Calculated properties

When a germanium substitutional in diamond cubic Si (1 out of 54) is calculated with r2SCAN meta-GGA, the a-axis lattice constant is 5.445 angstrom, the average distance from the dopant site to its 4 nearest neighbors is 2.389 angstrom and the atomic volume change ΔΩ/Ω0 is 0.202 %.
We ran r2SCAN meta-GGA on AlB2-type VB2 and found that its a-axis lattice constant is 2.988 angstrom and its unit-cell edge length c is 3.015 angstrom. In the lab, VB2 (P6/mmm) shows a = 3, c = 3.06 Å (C32).
We ran DFT-LDA on AlGaYN3 [Cm] and found that its a-axis lattice constant is 5.771 angstrom, its b lattice parameter is 10.10 angstrom, its unit-cell edge length c is 5.125 angstrom, its mass per unit volume is 5.059 g/cm3, its mean NN distance is 1.950 angstrom and its β angle of the conventional unit cell is 90.09 degrees.
When a chlorine-on-oxygen substitution (next to 2 Si) in HfSiO4 [Cmmm] (6.25% Cl substitution) is calculated with DFT (PBE), the a-axis lattice constant is 6.324 angstrom, the b lattice parameter is 6.866 angstrom, the unit-cell edge length c is 3.034 angstrom and the atomic volume change ΔΩ/Ω0 is 5.345 %.
We ran DFT (PBE) on an aluminum-on-gallium substitution in ordered In1.5Ga0.5O3 [R3] (1 out of 4) and found that its a-axis lattice constant is 5.439 angstrom, its unit-cell edge length c is 14.40 angstrom, its average distance from the dopant site to its 6 nearest neighbors is 1.983 angstrom and its atomic volume change ΔΩ/Ω0 is -0.874 %.
We ran DFT (PBEsol) on a zinc-on-silicon substitution (site 4 of 4) in Ir2TiHfSi4 [Pm] (doped with 6.25% zinc, biaxially strained by +2% in the ordered crystal's own (001) plane) and found that its a-axis lattice constant is 4.781 angstrom, its b lattice parameter is 3.942 angstrom, its unit-cell edge length c is 6.269 angstrom, its average distance from the dopant site to its 9 nearest neighbors is 2.638 angstrom and its atomic volume change ΔΩ/Ω0 is 0.222 %.
We ran DFT (PBEsol) on NiFe2B3 [Cmcm] and found that its a-axis lattice constant is 2.848 angstrom, its b lattice parameter is 22.00 angstrom and its unit-cell edge length c is 2.964 angstrom.
When a (11-20) film of TaN (about 10 Å thick) is calculated with DFT (PBE), the a-axis lattice constant is 2.898 angstrom, the b lattice parameter is 5.110 angstrom, the mean NN distance is 2.172 angstrom and the z_max − z_min of the atomic positions is 8.673 angstrom.
We ran DFT (PBEsol) on CuAu-ordered GaP0.5As0.5 and found that its a-axis lattice constant is 3.921 angstrom and its unit-cell edge length c is 5.550 angstrom.
When β-Si3N4 [P6_3/m] is calculated with r2SCAN meta-GGA, the a-axis lattice constant is 7.604 angstrom and the unit-cell edge length c is 2.905 angstrom. When Si3N4 (P63/m) is measured, a = 7.608, c = 2.911 Å (β (hP14)).
When Mg3Pb2SnSe6 [C2/m] is calculated with r2SCAN meta-GGA, the a-axis lattice constant is 7.079 angstrom, the b lattice parameter is 12.26 angstrom, the unit-cell edge length c is 7.215 angstrom, the mass per unit volume is 6.061 g/cm3, the mean NN distance is 2.840 angstrom and the β angle of the conventional unit cell is 109.1 degrees.
We ran DFT-LDA on ordered Zr0.5Ti0.5Si2 [Pmmn] and found that its a-axis lattice constant is 3.566 angstrom, its b lattice parameter is 3.585 angstrom, its unit-cell edge length c is 13.92 angstrom, its mass per unit volume is 4.692 g/cm3, its mean NN distance is 2.508 angstrom and its minimum distance between any two atoms is 2.379 angstrom.
We ran r2SCAN meta-GGA on MoWTaP3 [Amm2] and found that its a-axis lattice constant is 3.219 angstrom, its b lattice parameter is 3.265 angstrom and its unit-cell edge length c is 17.01 angstrom.
When Mg substituting for In in LuAu2In [Fm-3m] (1 in 8) is calculated with DFT (PBE), the a-axis lattice constant is 6.924 angstrom, the average distance from the dopant site to its 8 nearest neighbors is 2.891 angstrom and the atomic volume change ΔΩ/Ω0 is -0.323 %.
We ran DFT (PBEsol) on a molybdenum-on-chromium substitution in rock-salt CrN [Fm-3m] (1 out of 16) (remark: not the ground state) and found that its a-axis lattice constant is 4.076 angstrom, its average distance from the dopant site to its 6 nearest neighbors is 2.099 angstrom and its atomic volume change ΔΩ/Ω0 is 1.114 %.
We ran PBE+D3(BJ) on an antimony-on-selenium substitution (next to 2 Sn and 1 Zr) in SnZrSe4 [P2/m] (1 out of 16) and found that its a-axis lattice constant is 5.824 angstrom, its b lattice parameter is 3.790 angstrom, its unit-cell edge length c is 6.897 angstrom, its average distance from the dopant site to its 3 nearest neighbors is 3.002 angstrom and its atomic volume change ΔΩ/Ω0 is 0.819 %.
We ran DFT (PBEsol) on SnSi2Ge3 [P3m1] and found that its a-axis lattice constant is 4.048 angstrom and its unit-cell edge length c is 9.958 angstrom.
We ran DFT (PBEsol) on RbNaLi2O2 [Pmn21] and found that its a-axis lattice constant is 3.434 angstrom, its b lattice parameter is 6.104 angstrom, its unit-cell edge length c is 8.977 angstrom, its mass per unit volume is 2.724 g/cm3, its mean NN distance is 2.100 angstrom and its minimum distance between any two atoms is 1.839 angstrom.
When P substituting for N in Ti2CN [R-3m] (14.3% P) is calculated with DFT (PBEsol), the a-axis lattice constant is 3.044 angstrom, the unit-cell edge length c is 14.94 angstrom, the average distance from the dopant site to its 6 nearest neighbors is 2.300 angstrom and the atomic volume change ΔΩ/Ω0 is 4.071 %.
When antifluorite Ir2P is calculated with r2SCAN meta-GGA, the a-axis lattice constant is 5.557 angstrom. Experiment gives it a = 5.535 Å (antifluorite).
We ran DFT (PBE) on B2PSb [P3m1] and found that its a-axis lattice constant is 3.458 angstrom, its unit-cell edge length c is 5.752 angstrom, its mass per unit volume is 4.860 g/cm3, its mean NN distance is 2.048 angstrom and its minimum distance between any two atoms is 1.960 angstrom.
When a germanium-on-phosphorus substitution in CuBaP [P6_3/mmc] (1 out of 8) is calculated with r2SCAN meta-GGA, the a-axis lattice constant is 4.195 angstrom, the unit-cell edge length c is 9.314 angstrom, the average distance from the dopant site to its 3 nearest neighbors is 2.481 angstrom and the atomic volume change ΔΩ/Ω0 is 1.447 %.
We ran r2SCAN meta-GGA on cubic MgRbF3 and found that its a-axis lattice constant is 4.060 angstrom.
When Al2Pb [P-3m1] is calculated with DFT (PBE), the a-axis lattice constant is 3.261 angstrom, the unit-cell edge length c is 7.467 angstrom, the mass per unit volume is 6.306 g/cm3, the mean NN distance is 2.956 angstrom and the average distance d_avg from Pb to the 12 nearest atoms is 3.274 angstrom.
We ran DFT (PBE) on a manganese-on-cobalt substitution (next to 6 Si and 2 Zr) in Ni2Co2Zr3Si5 [Pmm2] (25% Mn substitution) and found that its a-axis lattice constant is 4.065 angstrom, its b lattice parameter is 4.030 angstrom, its unit-cell edge length c is 11.57 angstrom, its average distance from the dopant site to its 8 nearest neighbors is 2.538 angstrom and its atomic volume change ΔΩ/Ω0 is 0.300 %.
We ran DFT (PBE) on a magnesium-on-bismuth substitution in a sheet of BiSbSeTe2 (1 out of 4) and found that its a-axis lattice constant is 4.239 angstrom, its b lattice parameter is 7.399 angstrom, its z_max − z_min of the atomic positions is 7.217 angstrom, its average distance from the dopant site to its 6 nearest neighbors is 2.908 angstrom and its relative variation of the area per atom is -1.423 %.
When VTiW2O8 [Immm] is calculated with DFT (PBE) (remark: not the ground state), the a-axis lattice constant is 5.761 angstrom, the b lattice parameter is 6.646 angstrom and the unit-cell edge length c is 6.859 angstrom.
We ran DFT (PBEsol) on a hydrogen-on-oxygen substitution in calcite-type MgCO3 (1 out of 18) and found that its a-axis lattice constant is 4.624 angstrom, its unit-cell edge length c is 15.07 angstrom, its average distance from the dopant atom to the nearest neighboring atom is 1.112 angstrom and its atomic volume change ΔΩ/Ω0 is 0.530 %.
We ran r²SCAN+rVV10 on rhombohedral CrCl3 and found that its a-axis lattice constant is 5.950 angstrom and its unit-cell edge length c is 17.15 angstrom. When it is measured, a = 6 Å (FeCl3 type).
We ran DFT (PBEsol) on SbFeO3 [R3c] and found that its a-axis lattice constant is 5.541 angstrom and its unit-cell edge length c is 13.73 angstrom.
When a film with its surfaces parallel to the (100) planes of TiTaSi2 (film thickness ~10 Å, plane indexed on the ordered lattice) is calculated with DFT-LDA, the a-axis lattice constant is 4.453 angstrom, the b lattice parameter is 7.452 angstrom, the mean NN distance is 2.538 angstrom and the z_max − z_min of the atomic positions is 8.864 angstrom.
When MoVSeTe3 [P3m1] is calculated with r²SCAN+D3(BJ), the a-axis lattice constant is 3.512 angstrom and the unit-cell edge length c is 13.60 angstrom.